* orthorhombic LaNiO₃ in Imma: PBEsol ΔEf -2.30 eV per atom
* SrNbNO2 in P4/mmm: WC average volume per atom 13.0 A^3/atom
* PuIr3B2 in P6/mmm, +1.6% biaxial strain in the (0001) plane: PBEsol magnetization M 0.86 μB per atom
* cubic NiAlPb in F-43m: mBEEF density of electronic states g(E) within roughly 0.2 eV on either side of the Fermi level 0.339 states/eV per atom, avg. Fermi velocity vF 9.664 10⁵ m/s
* Sc2Ru6B in Fm-3m: PET-MAD-S 1.6 (machine-learned potential) ΔEf -0.26 eV per atom
* W2N3 in P63/mmc, at 1.5 GPa: r2SCAN+D3(BJ) density of electronic states g(E) within roughly 0.2 eV on either side of the Fermi level 0.351 states/eV per atom
* orthorhombic Mg₂PtPd₃ in Cmmm: PBEsol ΔEf -0.57 eV per atom
* LiNb13O33 in C2/m: PBEsol average volume per atom 14.0 A^3/atom
* Fe5Ni4Si3 in Imm2: SevenNet-0 (machine-learned potential) (remark: without LO-TO splitting) highest phonon wavenumber at q = 0 (without LO–TO splitting) 344 cm⁻¹
* trigonal HfTaWN₃ in P3m1: r²SCAN ΔEf -0.92 eV per atom
* cubic Pb₂FeSbO₆ in Fm-3m: LAK (remark: not the ground state) computed E_gap 1.88 eV
* monoclinic Ta₄Pd₃Au in Pm: BEEF-vdW density of electronic states g(E) within roughly 0.2 eV on either side of the Fermi level 0.711 states/eV per atom
* trigonal ReSnS₂Se₂ in P-3m1: vdW-DF magnetization M 0.15 μB per atom
* orthorhombic ordered Mg₀.₅Zn₀.₅Na₂SiSe₄ in Amm2: HSE06 computed E_gap 2.18 eV
* Al2B2N3As in P3m1: HSE06 density of electronic states g(E) within roughly 0.2 eV on either side of the Fermi level 0.095 states/eV per atom
* cubic V₃Si, [111] axis strained uniaxially by -1.5%: LDA density of electronic states g(E) within roughly 0.2 eV on either side of the Fermi level 1.502 states/eV per atom